Relaxed structures from a DFT study of interstitial Si at the perfect screw dislocation in Si (Fd-3m)

They can include metastable forms and reference structures, such as a clean host or a free molecule. Learned potentials proposed many of the starting structures, and made any amorphous part.

The defect in the dipole's cell (Si577, charge -1, net moment 1 μB), relaxed in r2SCAN:
577
Lattice="20.3435 -18.8596 1.9249 19.8426 18.8596 -1.9245 0 0 15.3992" pbc="T T T"
Si 28.889 9.817 -0.958
Si 26.663 9.046 -0.756
Si 13.277 8.983 -0.706
Si 13.279 6.623 -0.635
Si 15.498 9.783 -0.558
Si 24.405 13.011 -0.581
Si 17.765 5.879 -0.465
Si 24.458 5.896 -0.548
Si 19.985 6.681 -0.456
Si 19.971 9.039 -0.496
Si 22.195 9.839 -0.541
Si 15.49 12.143 -0.527
Si 22.183 12.199 -0.484
Si 17.712 12.938 -0.444
Si 17.796 3.524 -0.324
Si 17.685 15.294 -0.309
Si 19.901 16.104 -0.286
Si 13.572 -0.451 0.048
Si 15.736 0.367 -0.031
Si 32.527 0.352 0.047
Si 39.078 0.389 0.019
Si 19.851 18.455 -0.027
Si 26.693 -0.401 0.06
Si 5.594 0.438 0.085
Si 24.63 -3.52 0.403
Si 13.5 -2.809 0.36
Si 5.487 2.781 0.36
Si 34.543 3.492 0.402
Si 28.766 0.564 0.479
Si 32.324 2.686 0.546
Si 11.315 -3.7 0.645
Si 26.853 -2.723 0.556
Si 7.72 3.502 0.609
Si 11.302 -6.018 0.72
Si 7.713 5.875 0.705
Si 29.145 -6.685 0.844
Si 30.016 6.678 0.849
Si 30.019 9.036 0.922
Si 9.049 -6.685 1.044
Si 9.928 6.644 1.05
Si 9.926 9.006 0.97
Si 27.765 6.001 1.147
Si 31.37 -5.93 1.176
Si 27.76 3.678 1.191
Si 12.162 9.753 1.19
Si 25.544 9.849 1.211
Si 31.367 -3.57 1.252
Si 12.21 2.678 1.349
Si 14.411 5.852 1.34
Si 25.54 12.213 1.288
Si 6.756 -2.665 1.38
Si 16.635 6.65 1.436
Si 23.334 6.692 1.387
Si 16.621 9.008 1.386
Si 23.321 9.053 1.362
Si 18.844 9.807 1.43
Si 14.378 12.909 1.399
Si 4.535 -3.487 1.501
Si 33.589 -2.796 1.543
Si 25.578 2.783 1.526
Si 14.43 3.493 1.49
Si 21.11 5.899 1.474
Si 18.828 12.163 1.477
Si 21.049 12.964 1.466
Si 10.288 -0.547 1.605
Si 18.92 2.737 1.634
Si 21.135 3.542 1.604
Si 21.014 15.319 1.613
Si 33.6 -0.453 1.926
Si 23.338 -0.387 1.931
Si 2.197 0.413 1.916
Si 12.41 0.355 1.885
Si 18.983 0.386 1.904
Si 25.507 0.424 1.872
Si 16.778 -0.428 1.955
Si 6.673 -0.342 2.032
Si 35.787 0.368 1.957
Si 19.167 -16.118 2.187
Si 21.376 -15.306 2.207
Si 21.27 -3.543 2.213
Si 16.822 -2.781 2.189
Si 21.353 -12.951 2.337
Si 19.083 -6.699 2.341
Si 14.612 -3.585 2.292
Si 23.48 -2.73 2.261
Si 35.676 2.715 2.275
Si 4.364 3.569 2.287
Si 16.89 -12.211 2.379
Si 23.57 -12.152 2.411
Si 16.876 -9.855 2.427
Si 23.565 -9.795 2.443
Si 19.097 -9.054 2.384
Si 14.625 -5.939 2.422
Si 21.301 -5.896 2.351
Si 14.669 -13.008 2.472
Si 25.786 -6.636 2.516
Si 10.151 -2.771 2.512
Si 12.411 -9.084 2.625
Si 25.784 -8.991 2.579
Si 12.411 -6.736 2.632
Si 28.036 -3.503 2.584
Si 31.166 3.507 2.575
Si 28.023 -5.871 2.703
Si 8.816 2.862 2.656
Si 31.155 5.869 2.705
Si 8.709 0.557 2.934
Si 28.761 0.611 2.909
Si 28.891 9.839 2.898
Si 7.929 -5.864 3.034
Si 11.063 5.841 3.041
Si 32.51 -6.76 3.106
Si 28.904 2.923 3.064
Si 26.649 6.753 3.114
Si 26.653 9.098 3.121
Si 7.941 -3.496 3.155
Si 30.259 -2.788 3.165
Si 11.065 3.477 3.182
Si 13.286 6.632 3.23
Si 13.277 8.992 3.166
Si 24.441 5.93 3.319
Si 15.502 9.78 3.301
Si 22.195 9.829 3.307
Si 15.488 12.136 3.339
Si 24.404 12.995 3.258
Si 24.454 3.572 3.444
Si 17.762 5.872 3.386
Si 19.985 6.673 3.394
Si 19.971 9.031 3.353
Si 22.183 12.188 3.362
Si 17.708 12.94 3.416
Si 34.703 -3.597 3.463
Si 3.383 -2.721 3.486
Si 15.572 2.705 3.476
Si 17.791 3.515 3.527
Si 36.916 -2.785 3.565
Si 22.243 2.767 3.556
Si 17.672 15.296 3.56
Si 19.889 16.103 3.577
Si 3.237 -0.382 3.831
Si 36.899 -0.433 3.842
Si 26.747 -0.333 3.772
Si 15.614 0.363 3.835
Si 22.275 0.417 3.831
Si 13.387 -0.454 3.934
Si 20.091 -0.402 3.858
Si 5.404 0.431 3.904
Si 32.547 0.366 3.903
Si 39.098 0.381 3.866
Si 19.832 18.452 3.86
Si 30.427 -0.566 4.024
Si 22.498 -16.097 4.106
Si 18.046 -15.338 4.147
Si 17.943 -3.567 4.127
Si 20.152 -2.754 4.105
Si 24.63 -3.492 4.242
Si 13.487 -2.798 4.211
Si 5.473 2.788 4.212
Si 18.015 -12.983 4.282
Si 24.689 -12.937 4.337
Si 20.233 -12.178 4.271
Si 20.221 -9.822 4.311
Si 15.75 -6.721 4.334
Si 22.433 -6.662 4.299
Si 17.967 -5.922 4.258
Si 34.536 3.495 4.257
Si 13.544 -12.23 4.441
Si 15.757 -9.077 4.367
Si 22.442 -9.02 4.352
Si 24.654 -5.855 4.394
Si 26.849 -2.669 4.362
Si 32.318 2.694 4.401
Si 26.912 -12.158 4.507
Si 13.539 -9.878 4.504
Si 26.91 -9.805 4.519
Si 11.255 -3.519 4.46
Si 7.659 3.677 4.495
Si 11.262 -5.892 4.555
Si 7.671 5.994 4.568
Si 29.141 -6.697 4.688
Si 30.023 6.676 4.692
Si 29.138 -9.054 4.762
Si 9.928 9.01 4.815
Si 30.02 9.035 4.764
Si 9.046 -6.66 4.901
Si 9.924 6.655 4.891
Si 31.39 -6.018 5.003
Si 27.771 3.633 5.033
Si 27.781 5.972 4.995
Si 31.397 -3.696 5.061
Si 12.152 9.777 5.061
Si 25.529 9.879 5.079
Si 6.766 -2.696 5.2
Si 12.219 2.65 5.229
Si 14.412 5.837 5.196
Si 16.625 9.002 5.241
Si 23.315 9.062 5.223
Si 25.526 12.23 5.151
Si 4.544 -3.507 5.338
Si 14.439 3.474 5.349
Si 21.105 5.904 5.332
Si 16.636 6.643 5.291
Si 23.325 6.703 5.256
Si 18.849 9.803 5.281
Si 18.837 12.162 5.327
Si 14.363 12.918 5.256
Si 21.059 12.966 5.315
Si 33.577 -2.802 5.385
Si 25.582 2.794 5.371
Si 8.691 0.529 5.455
Si 18.92 2.739 5.489
Si 21.135 3.549 5.469
Si 21.031 15.323 5.458
Si 6.571 -0.374 5.737
Si 18.986 0.388 5.745
Si 25.639 0.441 5.688
Si 33.615 -0.453 5.796
Si 16.791 -0.427 5.766
Si 23.429 -0.37 5.765
Si 2.195 0.407 5.821
Si 35.795 0.354 5.804
Si 12.305 0.326 5.88
Si 19.172 -16.126 6.035
Si 16.823 -2.779 6.029
Si 21.381 -15.318 6.053
Si 14.613 -3.587 6.136
Si 21.278 -3.533 6.061
Si 23.489 -2.718 6.108
Si 35.678 2.7 6.115
Si 4.357 3.564 6.143
Si 21.355 -12.963 6.184
Si 16.887 -12.208 6.23
Si 19.097 -9.05 6.235
Si 19.086 -6.694 6.192
Si 21.303 -5.89 6.199
Si 14.667 -13.007 6.329
Si 23.573 -12.162 6.259
Si 16.877 -9.851 6.278
Si 23.561 -9.807 6.29
Si 14.63 -5.94 6.262
Si 12.408 -9.074 6.445
Si 25.787 -9.028 6.42
Si 12.406 -6.72 6.432
Si 25.776 -6.667 6.354
Si 27.986 -3.519 6.387
Si 30.339 -0.563 6.448
Si 8.824 2.752 6.363
Si 31.15 3.504 6.428
Si 27.999 -5.885 6.537
Si 10.16 -2.878 6.506
Si 31.147 5.869 6.555
Si 28.891 9.83 6.744
Si 10.27 -0.574 6.784
Si 7.913 -5.857 6.894
Si 30.216 -2.852 6.87
Si 28.891 2.871 6.901
Si 11.044 5.844 6.885
Si 32.484 -6.727 6.994
Si 7.912 -3.493 7.034
Si 11.033 3.477 7.005
Si 26.657 6.752 6.952
Si 13.276 8.98 7.01
Si 26.654 9.093 6.963
Si 13.278 6.62 7.074
Si 15.498 9.781 7.149
Si 24.409 13.007 7.127
Si 17.769 5.878 7.241
Si 24.453 5.922 7.172
Si 19.975 9.038 7.208
Si 22.198 9.839 7.166
Si 15.488 12.14 7.184
Si 22.186 12.199 7.219
Si 34.664 -3.588 7.322
Si 3.407 -2.725 7.329
Si 15.589 2.709 7.336
Si 24.484 3.563 7.314
Si 19.989 6.681 7.251
Si 17.711 12.937 7.26
Si 36.882 -2.781 7.43
Si 22.265 2.765 7.412
Si 17.801 3.524 7.383
Si 17.681 15.293 7.396
Si 19.898 16.103 7.416
Si 28.722 0.633 7.549
Si 3.372 -0.382 7.69
Si 20.106 -0.398 7.707
Si 26.665 -0.4 7.693
Si 36.835 -0.431 7.721
Si 32.255 0.341 7.672
Si 15.741 0.368 7.677
Si 22.322 0.412 7.675
Si 39.035 0.377 7.73
Si 19.839 18.455 7.669
Si 13.575 -0.448 7.752
Si 5.596 0.437 7.787
Si 22.488 -16.099 7.968
Si 18.043 -15.344 7.989
Si 17.941 -3.559 7.974
Si 20.153 -2.752 7.953
Si 18.013 -12.988 8.128
Si 20.229 -12.186 8.115
Si 22.422 -6.676 8.145
Si 17.963 -5.916 8.107
Si 24.618 -3.522 8.086
Si 13.503 -2.805 8.06
Si 5.487 2.781 8.061
Si 34.516 3.484 8.076
Si 24.687 -12.943 8.196
Si 20.217 -9.831 8.157
Si 15.753 -9.073 8.217
Si 22.435 -9.033 8.198
Si 15.745 -6.717 8.184
Si 24.641 -5.883 8.235
Si 26.835 -2.738 8.222
Si 32.293 2.675 8.243
Si 13.533 -12.213 8.289
Si 13.526 -9.852 8.349
Si 11.317 -3.695 8.344
Si 7.72 3.505 8.309
Si 26.903 -12.145 8.403
Si 26.9 -9.798 8.394
Si 11.305 -6.011 8.419
Si 7.712 5.879 8.404
Si 29.126 -6.703 8.524
Si 30.033 6.689 8.55
Si 29.138 -9.058 8.607
Si 30.025 9.042 8.617
Si 9.052 -6.675 8.743
Si 9.926 6.651 8.748
Si 9.921 9.015 8.667
Si 27.783 6 8.842
Si 31.328 -5.89 8.858
Si 31.27 -3.513 8.921
Si 27.815 3.68 8.881
Si 12.148 9.788 8.887
Si 25.548 9.851 8.941
Si 14.411 5.85 9.044
Si 25.543 12.215 9.004
Si 6.759 -2.665 9.081
Si 12.209 2.68 9.05
Si 16.634 6.65 9.139
Si 23.336 6.699 9.108
Si 16.622 9.007 9.089
Si 23.322 9.059 9.074
Si 18.845 9.807 9.132
Si 14.36 12.935 9.093
Si 4.54 -3.49 9.203
Si 33.511 -2.789 9.242
Si 25.639 2.777 9.235
Si 14.429 3.491 9.192
Si 21.114 5.9 9.184
Si 18.831 12.163 9.177
Si 21.051 12.965 9.167
Si 10.288 -0.547 9.306
Si 18.929 2.737 9.342
Si 21.144 3.543 9.32
Si 21.02 15.32 9.309
Si 29.886 0.853 9.546
Si 33.388 -0.45 9.578
Si 2.19 0.411 9.614
Si 12.408 0.357 9.585
Si 18.999 0.387 9.616
Si 25.64 0.412 9.603
Si 16.79 -0.427 9.66
Si 23.433 -0.379 9.65
Si 6.678 -0.341 9.732
Si 35.642 0.349 9.654
Si 19.15 -16.13 9.889
Si 21.361 -15.32 9.906
Si 21.275 -3.541 9.909
Si 16.832 -2.779 9.888
Si 21.337 -12.969 10.035
Si 19.084 -6.699 10.038
Si 21.302 -5.899 10.048
Si 14.619 -3.582 9.99
Si 23.487 -2.738 9.96
Si 35.637 2.706 9.96
Si 4.361 3.568 9.988
Si 16.885 -12.214 10.075
Si 23.553 -12.176 10.108
Si 16.876 -9.855 10.124
Si 23.54 -9.826 10.14
Si 19.095 -9.056 10.081
Si 14.631 -5.935 10.12
Si 14.665 -13.012 10.165
Si 25.73 -6.699 10.208
Si 10.152 -2.77 10.213
Si 12.417 -9.077 10.322
Si 25.755 -9.037 10.275
Si 12.416 -6.731 10.33
Si 27.902 -3.659 10.257
Si 31.214 3.585 10.255
Si 27.959 -5.982 10.388
Si 8.816 2.866 10.356
Si 31.197 5.924 10.409
Si 8.712 0.561 10.634
Si 29.038 2.79 10.636
Si 28.897 9.828 10.601
Si 7.932 -5.864 10.738
Si 11.06 5.85 10.741
Si 32.481 -6.71 10.796
Si 30.041 -2.821 10.802
Si 26.684 6.693 10.836
Si 26.671 9.057 10.836
Si 7.944 -3.496 10.857
Si 11.064 3.484 10.882
Si 13.283 6.643 10.924
Si 13.272 9.007 10.854
Si 24.46 5.911 11.023
Si 15.498 9.792 10.995
Si 22.193 9.833 11.012
Si 15.484 12.151 11.026
Si 24.404 12.998 10.965
Si 34.675 -3.564 11.149
Si 29.103 -0.661 11.074
Si 24.494 3.551 11.148
Si 17.761 5.871 11.086
Si 19.982 6.675 11.096
Si 19.97 9.033 11.054
Si 22.183 12.192 11.064
Si 17.707 12.946 11.107
Si 3.388 -2.721 11.185
Si 15.57 2.702 11.174
Si 17.788 3.514 11.226
Si 17.679 15.303 11.241
Si 36.899 -2.775 11.258
Si 22.274 2.758 11.261
Si 19.895 16.108 11.267
Si 26.788 -0.553 11.515
Si 3.241 -0.38 11.525
Si 36.857 -0.421 11.509
Si 15.61 0.36 11.533
Si 22.33 0.407 11.54
Si 19.835 18.458 11.537
Si 13.384 -0.457 11.633
Si 20.129 -0.402 11.562
Si 5.407 0.433 11.601
Si 32.438 0.45 11.644
Si 39.07 0.384 11.55
Si 22.493 -16.099 11.805
Si 18.015 -15.355 11.843
Si 17.953 -3.562 11.827
Si 20.164 -2.754 11.807
Si 13.488 -2.801 11.909
Si 5.475 2.791 11.912
Si 17.998 -12.997 11.98
Si 24.686 -12.939 12.037
Si 20.216 -12.197 11.969
Si 20.202 -9.843 12.011
Si 15.76 -6.71 12.033
Si 22.399 -6.705 12.002
Si 17.976 -5.915 11.958
Si 24.549 -3.591 11.954
Si 34.551 3.536 11.954
Si 13.575 -12.194 12.135
Si 15.77 -9.061 12.065
Si 22.42 -9.054 12.052
Si 24.613 -5.93 12.1
Si 26.751 -2.849 12.082
Si 32.334 2.768 12.102
Si 26.911 -12.158 12.208
Si 13.557 -9.855 12.201
Si 26.906 -9.804 12.22
Si 11.256 -3.523 12.16
Si 7.66 3.682 12.196
Si 11.263 -5.897 12.256
Si 7.672 6 12.27
Si 29.133 -6.69 12.386
Si 30.031 6.652 12.395
Si 29.139 -9.048 12.465
Si 9.929 9.024 12.518
Si 30.018 9.014 12.47
Si 9.049 -6.668 12.603
Si 9.925 6.666 12.594
Si 31.363 -5.92 12.682
Si 31.339 -3.563 12.72
Si 30.385 0.245 12.703
Si 27.875 3.388 12.729
Si 27.833 5.802 12.684
Si 12.151 9.803 12.744
Si 25.535 9.863 12.776
Si 6.767 -2.696 12.901
Si 12.217 2.65 12.926
Si 14.409 5.838 12.888
Si 23.329 6.695 12.948
Si 16.622 9.006 12.933
Si 23.317 9.056 12.919
Si 25.529 12.22 12.851
Si 14.367 12.94 12.942
Si 4.545 -3.504 13.041
Si 14.436 3.475 13.043
Si 21.107 5.901 13.027
Si 16.632 6.646 12.986
Si 18.845 9.808 12.977
Si 18.834 12.166 13.021
Si 21.056 12.97 13.013
Si 33.557 -2.746 13.068
Si 25.629 2.719 13.058
Si 8.69 0.53 13.155
Si 18.919 2.736 13.182
Si 21.135 3.544 13.157
Si 21.03 15.328 13.154
Si 6.571 -0.373 13.436
Si 33.644 -0.39 13.448
Si 18.982 0.384 13.43
Si 25.728 0.368 13.401
Si 16.788 -0.431 13.458
Si 23.482 -0.398 13.479
Si 2.198 0.413 13.509
Si 35.826 0.379 13.501
Si 12.302 0.325 13.577
Si 19.159 -16.124 13.73
Si 16.822 -2.782 13.727
Si 21.373 -15.319 13.751
Si 14.612 -3.591 13.835
Si 21.27 -3.54 13.773
Si 23.482 -2.743 13.825
Si 35.683 2.724 13.814
Si 4.359 3.568 13.842
Si 21.351 -12.964 13.883
Si 16.897 -12.193 13.932
Si 19.099 -9.048 13.937
Si 19.085 -6.693 13.896
Si 21.301 -5.896 13.906
Si 14.681 -12.978 14.03
Si 23.57 -12.165 13.96
Si 16.882 -9.841 13.98
Si 23.559 -9.811 13.992
Si 14.628 -5.945 13.962
Si 12.407 -9.086 14.146
Si 25.787 -9.034 14.126
Si 12.404 -6.729 14.134
Si 25.774 -6.676 14.064
Si 27.979 -3.537 14.12
Si 8.825 2.752 14.062
Si 31.142 3.483 14.142
Si 10.159 -2.881 14.206
Si 28.004 -5.895 14.253
Si 31.143 5.854 14.27
Si 10.268 -0.576 14.483
Si 7.914 -5.862 14.593
Si 30.231 -2.884 14.642
Si 11.045 5.845 14.583
Si 26.676 6.685 14.612
Si 32.484 -6.693 14.661
Si 7.911 -3.497 14.734
Si 28.937 2.705 14.737
Si 11.034 3.478 14.704
Si 30.47 -0.578 14.855
Si 34.683 -3.56 14.989
Si 3.405 -2.719 15.026
Si 15.585 2.709 15.03
Si 24.481 3.534 14.973
Si 36.906 -2.773 15.112
Si 22.257 2.753 15.095
Si 22.296 0.399 15.342
Si 3.369 -0.377 15.385
Si 20.084 -0.407 15.39
Si 36.894 -0.424 15.397
Si 22.489 -16.094 15.663
Si 18.05 -15.331 15.693
Si 17.931 -3.564 15.678
Si 20.14 -2.757 15.657
Si 18.02 -12.977 15.83
Si 20.236 -12.179 15.817
Si 17.958 -5.92 15.81
Si 24.691 -12.937 15.897
Si 20.222 -9.824 15.859
Si 15.75 -9.076 15.919
Si 22.442 -9.026 15.901
Si 15.74 -6.721 15.887
Si 22.43 -6.671 15.852
Si 24.651 -5.876 15.946
Si 13.531 -12.22 15.995
Si 26.906 -12.139 16.107
Si 13.523 -9.858 16.053
Si 26.908 -9.79 16.1
Si 29.144 -9.046 16.319
